Calculated properties

reaction CuI* → Cu* + I* on Al/Cu-terminated θ-CuAl2(101) | RPBE//rev-vdW-DF2 (remark: this method puts whole depositions too far uphill) | ΔEr (each adsorbed species calculated separately) -0.14 eV
La-doped polar orthorhombic HfO₂ (Pca2₁) with La on 6.25% of cation sites and charge-compensating vacancies on 1.56% of O sites, epitaxially strained to the (111) plane of the polar phase at +1% biaxial strain, in its own lowest-energy orientation, single Hf₃₀La₂O₆₃ SQS | r²SCAN+rVV10 (remark: not checked against measurements) | energy difference from the polar Pca2_1 film, E − E_film(Pca2_1) 0.0 meV per formula unit
the product complex of the gas-phase protolysis Mo(N(CH3)2)4 + CH3CH(CH3)OH → Mo(CH3CH(CH3)O)(N(CH3)2)3 + HN(CH3)2, singlet | PW6B95-D3(BJ)//ωB97X-D3(BJ) (remark: not checked against measurements) | ΔH_298 with respect to the isolated reactants -60.1 kJ/mol
the aqueous cleavage of the Si-O bond of Si(OSiH3)(OH)2-OH (a cluster model of SiO2) by HF with HCl, 3 further explicit waters, etchant at 1 mol/L, its parts already together, associative path | PBE0-D3(BJ)/SMD//B3LYP-D4 (remark: this method missed its lab check; the change with temperature is unreliable) | decadic logarithm of the Eyring–Polanyi rate per bond in s⁻¹ at 80 °C with the pre-formed etchant complex at 1 mol dm⁻³ 2.3